Computed values

At the HSE level, ZrHfNiSi3 in Amm2 (on the lattice of ZrTiNiSi3) shows a theoretical bandgap of 0.00 eV.

At the HSE level, magnesium carbodiimide (MgCN<sub>2</sub>) in R-3m (+1% (11-20) biaxial strain) shows a theoretical bandgap of 5.02 eV.

At the BEEF-vdW level, ScNi4In in Cmmm shows a theoretical bandgap of 0.00 eV.

According to HSEsol, IrPTe in Pmn21 has a theoretical bandgap of 0.91 eV.

At the HSE level, CdHgSeTe in R3m (+3% biaxial strain in the (0001) plane) shows a theoretical bandgap of 0.28 eV.

At the r2SCANh+SOC level, indium antimonate (InSbO<sub>4</sub>) in C2/m shows a theoretical bandgap of 2.49 eV.

According to r²SCAN, MgNdPtGe<sub>2</sub> in I-4m2 has a theoretical bandgap of 0.00 eV.

At the HSE level, alpha-quartz silicon(IV) oxide shows a theoretical bandgap of 7.60 eV. As measured, it has a band gap of 8.9 eV (hexagonal, direct).